First-principles data

compound	space group	system	theory	result
ScAgCr2O8	I-4m2, no. 119	neutral vacant oxygen site (2-fold site), 36-atom cell	PBEsol	net magnetic moment of the simulation cell (spin only) 2 μ_B; highest spin magnetic moment among all atomic sites 0.887 μ_B
SrAu4ZnIn(100) slab	I-4m2, no. 119	3.5 Å film	HISS	calculated electronic band gap 0.00 eV